Simulation summary

DFT-PBEsol predicts that ZnSbO2I (P2_1/m, monoclinic) (remark: without LO-TO splitting) has a highest zone-center phonon of 583 cm-1.